Calculated properties

Crystal & Symmetry & System & Theory & Remark & Result \\
\hline
Fe$_2$GeO$_5$ & Cmcm & - & r²SCAN & - & cell volume per atom 11.1 Å3/atom \\
sodium thallium chromium chloride NaTl$_2$CrCl$_6$ & P-3m1 & (10-10) face, t$_{film}$ = 17.9 Å & HSE12s & - & calculated E$_g$ 4.15 eV \\
actinium zinc vanadium nitride AcZn$_2$VN$_4$ & I-42m & - & BEEF-vdW & doubtful: it includes the strain energy of another functional's geometry & enthalpy of formation -0.62 eV atom⁻¹ \\
Co$_3$CuAl$_4$ intermetallic & P4/mmm & (110) face, t$_{film}$ = 6.0 Å & r²SCAN & - & surface formation energy 2.17 J/m² \\